DFT results

ordered MnP₀.₅As₀.₅ (Pmc2₁) by DFT-PBEsol -> mean density of states in a window of roughly ±0.2 eV centred on E_F 0.518 states/eV per atom, spin polarization ratio near the Fermi energy -53.12 %, maximum site-projected spin moment 1.538 Bohr magnetons
Tl, film with its surfaces parallel to the (0001) planes, around 14 angstroms thick, outermost thallium swapped out for aluminum by DFT (LDA) -> mean density of states in a window of roughly ±0.2 eV centred on E_F 0.479 states/eV per atom
Ta (Im-3m) by rSCAN -> mean density of states in a window of roughly ±0.2 eV centred on E_F 1.235 states/eV per atom, average v_F 6.315 10⁵ m/s
SbScSeTe₂ (R3m) by PBE+D3(BJ) (remark: doubtful) -> mean density of states in a window of roughly ±0.2 eV centred on E_F 0.021 states/eV per atom
Fe₂CoNi(100) (Pmma), 3.5 Å slab by DFT-PBEsol -> mean density of states in a window of roughly ±0.2 eV centred on E_F 1.434 states/eV per atom, spin polarization ratio near the Fermi energy -72.61 %, maximum site-projected spin moment 2.853 Bohr magnetons
Pt₅NiSi₃ (Amm2) by DFT-r2SCAN -> mean density of states in a window of roughly ±0.2 eV centred on E_F 0.204 states/eV per atom
V₂CN(110) (P4/mmm), 4.1 Å slab by DFT-PBEsol -> mean density of states in a window of roughly ±0.2 eV centred on E_F 1.016 states/eV per atom
In2AuSb3 (Imm2), (010) surface, 20.9 Å film by DFT-PBEsol -> mean density of states in a window of roughly ±0.2 eV centred on E_F 0.518 states/eV per atom
rock-salt ZrN(110) (Fm3̄m), 9.8 Å slab by DFT-PBE -> mean density of states in a window of roughly ±0.2 eV centred on E_F 0.370 states/eV per atom
MoGeSi (I4mm) by revPBE -> mean density of states in a window of roughly ±0.2 eV centred on E_F 0.145 states/eV per atom
fcc NiH(110), 3.9 Å slab by DFT-PBEsol -> mean density of states in a window of roughly ±0.2 eV centred on E_F 1.003 states/eV per atom
CsCl-type RuSi(110) (Pm3̄m), 12.4 Å slab by RPBE -> mean density of states in a window of roughly ±0.2 eV centred on E_F 0.279 states/eV per atom
MoFeGa (I4mm) by revPBE (remark: doubtful) -> mean density of states in a window of roughly ±0.2 eV centred on E_F 0.722 states/eV per atom, average v_F 3.034 10⁵ m/s
PtHg₂GaPb₂(112̄0) (R3̄m), 7.1 Å slab by DFT-r2SCAN (remark: doubtful) -> mean density of states in a window of roughly ±0.2 eV centred on E_F 0.356 states/eV per atom
WMo3 (C2/m), (100) surface, 8.9 Å film by rev-vdW-DF2 (remark: doubtful) -> mean density of states in a window of roughly ±0.2 eV centred on E_F 0.891 states/eV per atom
PrHg₂ (P6/mmm) by DFT-PBE (remark: not the ground state) -> mean density of states in a window of roughly ±0.2 eV centred on E_F 1.909 states/eV per atom, average v_F 1.596 10⁵ m/s, spin polarization ratio near the Fermi energy 78.53 %, maximum site-projected spin moment 2.254 Bohr magnetons